Computed values

crystal, case, functional, remark, result
reaction NiCp(NO)* → Ni(NO)* + (Cp)* on Al-terminated NiAl(100), -, RPBE//rev-vdW-DF2, "an adsorbate's ring lies on the surface, and has nearly left its metal; it probably has a faster way to split; no saddle, and the path may rise further", energy of the highest point on the proposed path relative to the adsorbed reactant 0.21 eV
the reaction Ru(dmbd)(CO)3* → Ru(dmbd)(CO)2* + CO* on Ru(10-15) precovered with 5.9 NH per nm², "1.69 nm² cell, dmbd: 2,3-dimethylbutadiene", r2SCAN+rVV10//rev-vdW-DF2, "the same calculation in rev-vdW-DF2 missed its lab check on clean surfaces' barriers; the layer rearranges into a higher form than its reference, and a lower one may exist; an adsorbed state may be short-lived; the barrier may be far too high, as the path may not begin at the reactant's lowest pose; the search may have missed a lower arrangement of the layer; the barrier may be far too high, as the top wasn't joined to the reactant; no saddle, as the path falls straight to the products", energy of the highest point on the proposed path relative to the adsorbed reactant 0.59 eV
dissociation of adsorbed SiBr3I into adsorbed SiBr3 and I on Si/Ti-terminated C54 TiSi2(131) (a < b < c setting), -, r2SCAN+rVV10//rev-vdW-DF2, "the same calculation in rev-vdW-DF2 missed its lab check; an adsorbate has partly split; it probably has a faster way to split; no saddle, as the path falls straight to the products; the top lies below the separated reactants or products", energy of the highest point on the proposed path relative to the adsorbed reactant -0.04 eV
MoOI3(ads) → MoI3(ads) + O(ads) on tetragonal MoSi2(110) (Mo/Si termination), -, rev-vdW-DF2, "this method missed its lab check; the barrier may be far too high, as the top wasn't joined to the reactant; no saddle, as the path falls straight to the products", energy of the highest point on the proposed path relative to the adsorbed reactant 0.84 eV
reaction SiH3Cl* → SiH3* + Cl* on Si-terminated CoSi2(111) precovered with 3.4 (EtCp) per nm², 1.49 nm² cell, optB88-vdW//rev-vdW-DF2, "the same calculation in rev-vdW-DF2 missed its lab check on clean surfaces' barriers; the layer has a lower arrangement that the search missed; no saddle, and the path may rise further", energy of the highest point on the proposed path relative to the adsorbed reactant 2.19 eV; peak energy of the proposed reaction pathway with respect to the gaseous reactant 1.73 eV
the reaction AlHF2* → AlHF* + F* on Ir(111), -, rev-vdW-DF2, this method missed its lab check; a bond is so stretched that an adsorbate may be little more than its pieces; no saddle was found on the path; the top lies below the separated reactants or products, energy of the highest point on the proposed path relative to the adsorbed reactant 1.08 eV
reaction AlH3(N(CH3)3)* → AlH3* + N(CH3)3* on Al-terminated Al3Ti(110) precovered with 3.6 N(CH3)2 per nm², 1.4 nm² cell, rev-vdW-DF2, "this method missed its lab check on clean surfaces' barriers; an adsorbed state may be short-lived; it may split as it lands; getting through the layer probably has a higher barrier; no saddle, as the path falls straight to the products; the top lies below the separated reactants or products", energy of the highest point on the proposed path relative to the adsorbed reactant -0.08 eV
*Al(C2H5)3 decomposition to *Al(C2H5)2 + *C2H5 over the Al-terminated (110) facet of Al3Ta already covered by 17.9 Ta adatoms per nm², 1.4 nm² cell, rev-vdW-DF2, "this method missed its lab check on clean surfaces' barriers; an adsorbed state may be short-lived; it may split as it lands; no saddle, as the path falls straight to the products; the top lies below the separated reactants or products", energy of the highest point on the proposed path relative to the adsorbed reactant -0.02 eV
the reaction Cu(cyclo[CH2CH2CHCHCH2CHCHCH])(hfac)* → Cu(hfac)* + cyclo[CH2CH2CHCHCH2CHCHCH]* on Al/Cu-terminated η2-CuAl(001) (axes b < c < a), hfac: hexafluoroacetylacetonate, r2SCAN+rVV10//rev-vdW-DF2, "the same calculation in rev-vdW-DF2 missed its lab check; close to its periodic image, so may depend on the cell's size; no saddle, and the path may rise further", energy of the highest point on the proposed path relative to the adsorbed reactant 0.27 eV
reaction Mo(CH2CHCH2)Cp(CO)2* → MoCp(CO)2* + CH2CHCH2* on Mo(110) precovered with 9.1 NH per nm², 1.75 nm² cell, r2SCAN+rVV10//rev-vdW-DF2, "the same calculation in rev-vdW-DF2 missed its lab check on clean surfaces' barriers; the layer has a lower arrangement that the search missed; the layer rearranges into a higher form than its reference, and a lower one may exist; the barrier may be far too high, as the top wasn't joined to the reactant; no saddle, as the path falls straight to the products", energy of the highest point on the proposed path relative to the adsorbed reactant 0.21 eV; peak energy of the proposed reaction pathway with respect to the gaseous reactant -3.37 eV
reaction Ni(CH3CH(CH2)NC(CH3)NCH(CH3)CH3)(iPr-amd)* → Ni(iPr-amd)* + CH3CH(CH2)NC(CH3)NCH(CH3)CH3* on Ni/Si-terminated NiSi(010) (axes b < a < c), "iPr-amd: N,N'-diisopropylacetamidinate", r2SCAN+rVV10//rev-vdW-DF2, "the same calculation in rev-vdW-DF2 missed its lab check; the surface itself rearranges; no saddle, as the path falls straight to the products", energy of the highest point on the proposed path relative to the adsorbed reactant 0.07 eV
RuF5* → RuF4* + F* on Ru/Si-terminated RuSi(110) (CsCl-type) with 10.3 F per nm² already adsorbed, 0.97 nm² cell, RPBE//rev-vdW-DF2, "the surface itself rearranges; the layer rearranges into a lower form than its reference; an adsorbed state may be short-lived; the layer has a lower arrangement that the search missed; counts from the reactant's rearranged layer; the top may be too high, as its layer is in a higher form than the reactant's; the search may have missed a lower arrangement of the layer; may include a further rebuilding of the surface; the layer is metastable; no saddle was found on the path", energy of the highest point on the proposed path relative to the adsorbed reactant 0.12 eV
dissociation of adsorbed RhCl(PF3)2 into adsorbed Rh(PF3)2 and Cl on Si-precovered Rh(211) (4.5 Si atoms per nm²), 1.78 nm² cell, rev-vdW-DF2, "this method missed its lab check on clean surfaces' barriers; a bond is so stretched that an adsorbate may be little more than its pieces; it may split as it lands; the barrier may be far too high, as the path may not begin at the reactant's lowest pose; the barrier may be far too high, as the top wasn't joined to the reactant; no saddle, as the path falls straight to the products", energy of the highest point on the proposed path relative to the adsorbed reactant 0.28 eV
reaction Al(CH3CH(CH2)CH3)(Cp)* → Al(Cp)* + CH3CH(CH2)CH3* on Al-terminated D023-ZrAl3(110), -, r2SCAN+rVV10//rev-vdW-DF2, "the same calculation in rev-vdW-DF2 missed its lab check; no saddle, as the path falls straight to the products", energy of the highest point on the proposed path relative to the adsorbed reactant 0.07 eV
reaction TiCpNCl3* → TiCpCl3* + N* on N/Ti-terminated TiN(100), -, rev-vdW-DF2, this method missed its lab check; no saddle was found on the path, energy of the highest point on the proposed path relative to the adsorbed reactant 2.76 eV
reaction Sc(Me-amd)3* → Sc(Me-amd)2* + Me-amd* on Al/Sc-terminated Al3Sc(111) precovered with 6.9 CH3 per nm², "2.03 nm² cell, Me-amd: N,N'-dimethylacetamidinate", RPBE//rev-vdW-DF2, "the layer rearranges into a higher form than its reference, and a lower one may exist; no saddle, and the path may rise further; the reactant is unbound in this method, so this means little", energy of the highest point on the proposed path relative to the adsorbed reactant 3.31 eV
the reaction SiH2F2* → SiH2F* + F* on Si-terminated HfSi(210) (axes b < c < a), -, rev-vdW-DF2, "this method missed its lab check; no saddle, as the path falls straight to the products", energy of the highest point on the proposed path relative to the adsorbed reactant 0.23 eV; peak energy of the proposed reaction pathway with respect to the gaseous reactant -1.13 eV
"SiBr2* dissociation into SiBr* + Br* on ScSi(010) (Sc/Si termination, c < a < b setting)", -, RPBE//rev-vdW-DF2, no saddle was found on the path, energy of the highest point on the proposed path relative to the adsorbed reactant 0.00 eV; peak energy of the proposed reaction pathway with respect to the gaseous reactant -2.55 eV
reaction Al(Me-amd)(CH3)2* → Al(Me-amd)(CH3)* + CH3* on Al-terminated θ-CuAl2(001), "Me-amd: N,N'-dimethylacetamidinate", r2SCAN+rVV10//rev-vdW-DF2, "the same calculation in rev-vdW-DF2 missed its lab check; the barrier may be far too high, as the top wasn't joined to the reactant; no saddle, as the path falls straight to the products", energy of the highest point on the proposed path relative to the adsorbed reactant 0.39 eV; peak energy of the proposed reaction pathway with respect to the gaseous reactant -1.60 eV
reaction Si2Cl6* → 2 SiCl3* on Co/Si-terminated CoSi(100) precovered with 1.9 (EtCp) per nm², 1.56 nm² cell, optB88-vdW//rev-vdW-DF2, "the same calculation in rev-vdW-DF2 missed its lab check on clean surfaces' barriers; the barrier may be far too high, as the top wasn't joined to the reactant; no saddle, as the path falls straight to the products", energy of the highest point on the proposed path relative to the adsorbed reactant 1.20 eV; peak energy of the proposed reaction pathway with respect to the gaseous reactant -0.47 eV
the reaction Zr(MeCp)(CH3)* → Zr(CH3)* + (MeCp)* on Si-terminated ZrSi2(021) (axes c < a < b), -, rev-vdW-DF2, this method missed its lab check; no saddle was found on the path, energy of the highest point on the proposed path relative to the adsorbed reactant 1.83 eV
SiH3Cl* → SiH3* + Cl* on the Ni-terminated (100) surface of δ-Ni2Si (b < a < c setting) with 5.7 CO/nm² preadsorbed, 1.05 nm² cell, optB88-vdW//rev-vdW-DF2, "the same calculation in rev-vdW-DF2 missed its lab check on clean surfaces' barriers; the layer rearranges into a higher form than its reference, and a lower one may exist; it may split as it lands; the barrier may be too high, as the path starts above the reactants' lowest state; no saddle was found on the path", energy of the highest point on the proposed path relative to the adsorbed reactant 0.88 eV
H loss from SiH3CH3* to give SiH2CH3* and H* on the Si-terminated (10-12) facet of NbSi2 already carrying 9.1 Cl adatoms per nm², 1.53 nm² cell, rev-vdW-DF2, "this method missed its lab check on clean surfaces' barriers; the surface itself rearranges; an adsorbed state may be short-lived; the layer has a lower arrangement that the search missed; the layer rearranges into a higher form than its reference, and a lower one may exist; the search may have missed a lower arrangement of the layer; may include a further rebuilding of the surface; the barrier may be far too high, as the top wasn't joined to the reactant; getting through the layer probably has a higher barrier; no saddle, as the path falls straight to the products", energy of the highest point on the proposed path relative to the adsorbed reactant 0.44 eV
the reaction Al(CH3CH(CH2)CH3)(Cp)* → Al(Cp)* + CH3CH(CH2)CH3* on Al/Ru-terminated RuAl(110), -, r2SCAN+rVV10//rev-vdW-DF2, "the same calculation in rev-vdW-DF2 missed its lab check; an adsorbate's ring lies on the surface, and has nearly left its metal; the barrier may be far too high, as the top wasn't joined to the reactant; no saddle, as the path falls straight to the products; the slab's lower magnetic state isn't used", energy of the highest point on the proposed path relative to the adsorbed reactant 0.77 eV
elementary step Zn(C2H5)* → Zn* + C2H5* on the (111) surface of platinum, -, r2SCAN+rVV10//rev-vdW-DF2, "the same calculation in rev-vdW-DF2 missed its lab check; no saddle, as the path falls straight to the products", energy of the highest point on the proposed path relative to the adsorbed reactant 0.03 eV
decomposition of surface-bound PtF6 to surface-bound PtF5 and F on Si-terminated PtSi(011) (b < a < c) bearing an Cl precoverage of 5.7 per nm², 1.58 nm² cell, RPBE//rev-vdW-DF2, "the surface itself rearranges; the layer rearranges into a higher form than its reference, and a lower one may exist; an adsorbed state may be short-lived; no saddle, as the path falls straight to the products; further bonds break past the saddle", energy of the highest point on the proposed path relative to the adsorbed reactant 0.23 eV